fluorosilicate glass (SiOF) with 7 atomic percent fluorine (model composition Si36F8O68), one Kr atom, most favorable site in one cell, center to nearest glass atom 3.19 Å before insertion, shortest contact after insertion 3.27 Å for Kr–O
functional: PBE0-D3(BJ) on r2SCAN+rVV10 geometries
remark: not checked against measurements; the glass is a bond-switching model
solution energy (from the free gas, negative if bound): -0.26 eV

Ge in place of one W atom 1.5 Å below the W(100) surface
functional: rev-vdW-DF2
remark: this method missed its lab check on pure metals
substitution energy (Ge taken from solid Ge, W returned to solid W): 1.13 eV
segregation energy (from the like site 4.6 Å deep, negative if this site is favored): -0.37 eV

CoSi2 (cobalt disilicide) in Fm-3m, free-standing (110) slab, 0.75 nm thick,, 4 layers of atoms, upper face decorated with ordered fluorine adatoms at an areal density of 5 nm⁻²
functional: DFT-r2SCAN
relaxed interlayer spacing (layers 1 and 2 from the top): 1.780 Å
relaxed interlayer spacing (layers 2 and 3 from the top): 1.891 Å
relaxed interlayer spacing (layers 3 and 4 from the top): 1.826 Å

amorphous InGaZnO4 quenched at 3 K/ps, O atom (neighbours Zn at 1.87 Å (which has 3 O), Ga at 1.94 Å (5 O), In at 2.16 Å (6 O), In at 2.56 Å (5 O); 2.57 Å from the defect) at an O vacancy (charge +1; the missing O was bonded to 2 In and 1 Zn; nearest metals Zn at 1.9 Å, In at 2.0 Å, In at 2.0 Å, Ga at 3.3 Å and Zn at 3.6 Å)
functional: LAK on r2SCAN geometries
remark: a learned potential made the glass; this form is never the stable one in HSE06
net s spin on the atom (in its PAW sphere): 0.006 electrons
net p spin on the atom (in its PAW sphere): 0.047 electrons

tetragonal BTO, Cu atom occupying a Ti lattice site
functional: DFT-r2SCAN
remark: the perfect host is probably unstable at 0 K; the spin is unsure
unpaired electrons (charge -1): 2
unpaired electrons (charge -2): 1
unpaired electrons (charge -3): 0.0
local moment on the Cu atom (charge -1, in its PAW sphere): 0.92 μB
local moment on the Cu atom (charge -2, in its PAW sphere): 0.66 μB

amorphous In-Ga mixed oxide with a molar In-to-Ga ratio of 1:1, O atom (bonded to 1 In and 2 Ga; 2.51 Å from the defect) at an O vacancy (charge 0; the missing O was bonded to 2 In and 1 Ga; nearest metals In at 1.6 Å, In at 1.8 Å, Ga at 2.2 Å, Ga at 3.6 Å and Ga at 3.7 Å)
functional: HSE06 on r2SCAN geometries
remark: such values missed their lab check; a learned potential made the glass
quadrupole coupling C_Q of ¹⁷O: 5.24 MHz

interfacial Si dangling bond with two Si and one Ge neighbours at HfO2/SiO2 on Si0.75Ge0.25(001) coherently strained to Si, 0.4 Å into the Si0.75Ge0.25 from interface 1, the upper (001) face of Si0.75Ge0.25 against SiO2, total charge 0, reaction: among the atoms of Si• + HF, a step that breaks Ge-Si, Hf-F and O-H and forms Si-F and Si-H
functional: DFT-r2SCAN
remark: one path at one site in one model; a more direct path may be much lower; not checked against measurements
energy of the transition state relative to the neutral dangling bond alone and HF in the gas: 0.95 eV

transition state in the aqueous cleavage of the Ge-H bond of GeH(GeH3)2-H (a cluster model of germanium) by acid hydrolysis with H3O⁺, 3 further explicit waters, etchant at 1 mol/L, direct path with no adduct; at this point: Ge-O forms, Ge-H breaks and 2 H transfers
functional: ωB97M-V/SMD//B3LYP-D4
Ge-H Wiberg bond order (bond to the leaving group): 0.40
intrinsic atomic orbital charge on the central Ge: 0.34 e
intrinsic atomic orbital charge on the leaving H: -0.13 e
Ge-O Wiberg bond order (forming bond): 0.21